Simulation summary

## Sc$_{3}$ZrSi$_{3}$Bi (No. 63)
r2SCAN+rVV10 results
bulk elastic modulus: 90 GPa

## Pt$_{2}$Y (No. 227)
GGA-PBEsol results
bulk elastic modulus: 184 GPa